Calculations on Ru1 Te2 Y3 (No. 12) with DFT (r2SCAN) yield an average volume per atom of 27.8 Å³ per atom.